First-principles data

crystal  case  theory  internuclear distance of the scissile Ge–N bond to the leaving group [angstrom]
the fourth intermediate in the aqueous cleavage of the Ge-N bond of GeF3-NH2 (a cluster model of the oxidised surface of a nitride of Ge) by water  3 further explicit waters, in pure water, associative path; at this point: adduct  B3LYP-D4/C-PCM  2.022